[r2SCAN] Sc3SnN [Pm-3m, no. 221]: width of the photon-energy range with indefinite permittivity = 0.00 eV, C* value in CIELAB colour space = 3, color coordinate L* = 64.6, CIE a* = 3, b* component in CIE L*a*b* color space = -1, smallest principal value of ħω_p = 3.71 eV
[r2SCAN] SrMg4Pd [Pmma, no. 51], (012) face: vacuum work function = 3.3 eV
[HSE06] Cu2GeSeS2 [Cc], temperature: 300: phonon thermal conductivity in the direction of highest conductivity at room temperature from HSE06 Boltzmann transport calculations = 2.68 W/m-K, average lattice thermal conductivity without isotope scattering at room temperature from the Boltzmann transport equation using HSE06 = 2.29 W/m-K, four-phonon scattering fraction for heat-carrying phonons at room temperature (BTE, HSE06) = 13.4 %, κ-weighted median phonon MFP (HSE06, BTE, 300 K) = 79.2 nm, 300 K lattice thermal conductivity (LTC) along a from the Peierls–Boltzmann equation using HSE06 = 2.41 W/m-K, κL along b at room temperature (BTE, HSE06) = 2.13 W/m-K
[r2SCAN] Zr4Zn2O [C2/m, no. 12]: ratio of the two largest principal plasma energies (smaller/larger) = 0.58, total solar absorptance of a smooth, flat surface = 46 %, visible light transmittance of a film 200 nm thick = 0.00 %, LSPR quality factor −ε′/ε″ (λ = 555 nm) = 0.00, reflectivity at 555 nm = 52 %, polarization-dependent reflectance difference (555 nm) = 4 points
[r2SCAN] Y2Si2O7 [P21/m, no. 11]: r2SCAN electronic dielectric constant = 3.10
[r2SCAN+rVV10] HfMoTc [Cmcm]: ρ = 12.45 g/cm^3, formation energy with respect to competing phases = 4 meV atom⁻¹, cohesive energy Ec = 6.81 eV per atom, Fermi-level density of states = 0.42 per eV per atom
[r2SCAN+rVV10] ScNbNi2Sn2 [I-42d, no. 122]: ρ = 7.56 g/cm^3, formation energy with respect to competing phases = -117 meV atom⁻¹, cohesive energy Ec = 5.23 eV per atom
[r2SCAN] MgZnSi2P4 [I-4]: formation enthalpy = -0.4 eV per atom